DFT results

At the GLLB-SC level, NBrCl in P-1 (remark: doubtful) shows a hole mass (harmonic mean over directions) of 2.196 m_e. At the TASK level, LiScCl4 in P2/m (remark: doubtful) shows a hole mass (harmonic mean over directions) of 2.378 m_e. According to r2SCAN+rVV10, TaCsTeO6 in P312 has a hole mass (harmonic mean over directions) of 1.772 m_e. According to DFT (PBEsol), rubidium potassium scandium sulfide (RbKSc2S4) in P-6m2 has a hole mass (harmonic mean over directions) of 0.556 m_e, a shear modulus (Hill average) of 32.53 GPa, a Young's modulus (Hill average) of 80.78 GPa, an elastic constant C11 of 96.04 GPa and an elastic constant C12 of 32.16 GPa.